First-principles data

DFT-PBEsol run on Co8 Mo1 Ti2 W1 (P3m1, no. 156) finished: formation energy from the elements = -0.18 eV atom⁻¹
DFT (r2SCAN) run on Co1 Mg1 Mn2 (F-43m, no. 216) (remark: not the ground state) finished: density of states within about 0.2 eV of the Fermi energy = 1.099 states/eV per atom, mean carrier speed at the Fermi energy = 2.403 10⁵ m/s, electron spin polarization in an energy window around E_F = -66.88 %, largest on-site spin moment = 3.759 μ_B
hybrid DFT (HSE06) run on Cu6 Y2 Zr1 (P6/mmm, no. 191) finished: density of states within about 0.2 eV of the Fermi energy = 0.585 states/eV per atom
DFT (r2SCAN) run on Ge2 Ni3 Pt1 (P-6m2, no. 187) finished: formation energy from the elements = -0.19 eV atom⁻¹
vdW-DF-cx run on Ga1 Mn2 Re1 (Fm-3m, no. 225) finished: mean carrier speed at the Fermi energy = 2.561 10⁵ m/s
r2SCAN+rVV10 run on Co2 Ga4 Ni1 Y1 (R-3m, no. 166) finished: formation energy from the elements = -0.37 eV atom⁻¹
DFT (r2SCAN) run on Co3Ag6Sn2Bi (P3m1) (remark: doubtful) finished: net magnetic moment μ = 0.32 μ_B/atom
hybrid DFT (HSE06) run on Cu1 O6 V2 (P-1, no. 2), [001] axis strained uniaxially by +1% finished: average volume per atom = 13.2 Å³/atom
DFT-PBEsol run on Cu1 Ga1 O6 Si2 (R3, no. 146), +2% biaxial strain parallel to (0001) finished: average volume per atom = 9.1 Å³/atom
RPA@PBEsol run on Ag1 Ni3 (Pm-3m, no. 221) (remark: doubtful: it includes the strain energy of another functional's geometry) finished: formation energy from the elements = 0.24 eV atom⁻¹
DFT (r2SCAN) run on Co3 Mn1 Sc2 (P-3m1, no. 164) finished: density of states within about 0.2 eV of the Fermi energy = 0.476 states/eV per atom, electron spin polarization in an energy window around E_F = -0.74 %, largest on-site spin moment = 3.394 μ_B
RPA@r2SCAN run on KIrSe2 (R-3m) finished: formation energy from the elements = -0.75 eV atom⁻¹